| Crystal | Space group | Theory | Result |
|---|---|---|---|
| NiPt$_3$Pd$_2$Au$_2$ | Fmm2 | MACE-MPA-0 (machine-learned potential) | shear modulus (Hill average) 46.03 GPa; Young's modulus (Hill average) 126.9 GPa; highest zone-centre vibration of the computed cell 191.6 cm⁻¹; energy of mixing from Pt2PdAu and Ni2PdAu in the Pmm2 structure -7.881 meV/atom |
| ordered W$_{0.5}$Mo$_{0.5}$SSe | Pm | SevenNet-l3i5+D3(BJ) (machine-learned potential) | shear modulus (Hill average) 23.04 GPa; Young's modulus (Hill average) 60.18 GPa; Poisson's ratio (Hill average) 0.306 |
| BaSrLaRuO$_6$ | R3 | MACE-MPA-0 (machine-learned potential) | shear modulus (Hill average) 40.16 GPa; Young's modulus (Hill average) 107.8 GPa; highest zone-centre vibration of the computed cell 695.1 cm⁻¹; energy of mixing from Ba2LaRuO6 and Sr2LaRuO6 in the R-3 structure 8.411 meV/atom; Poisson's ratio (Hill average) 0.343; longitudinal speed of sound in a polycrystal 5.311 km/s |
| FePt$_2$Ni$_2$ | R-3m | EAM (force field) | shear modulus (Hill average) 53.80 GPa; Young's modulus (Hill average) 146.1 GPa; elastic constant C11 257.8 GPa; elastic constant C12 138.9 GPa; elastic constant C13 116.7 GPa; elastic constant C33 274.9 GPa |